Calculated properties

Calculations on tetragonal Zr2CsAs2N [I4/mmm] with DFT (r2SCAN) yield a magnetic moment per atom of 0.0 μ_B/atom.
With DFT (r2SCAN), we obtain for cubic YBaKH6 [F-43m] a density ρ of 2.72 g/cm³, an energy above the convex hull of competing phases of 272 meV/atom and a cohesive energy of the solid of 2.66 eV/atom.
Calculations on trigonal Sn3LiNa2N3 [P31m] with r2SCAN+rVV10 yield a volume of 17 Å³ per atom.
Calculations on hexagonal PbHf4O2 [P63/mmc] with DFT (r2SCAN) yield a magnetic moment per atom of 0.0 μ_B/atom.